PBE+D3(BJ) gives ordered ZnTe0.5S0.5 (P-4m2, no. 115) an energy of mixing from ZnTe and ZnS in the F-43m structure of 59.00 meV/atom.